crystal; symmetry; theory; average distance from the Ta site to its 6 nearest neighbors [Å]
Sc₃HfTa₂P₆; C2/m, monoclinic; r²SCAN; 2.557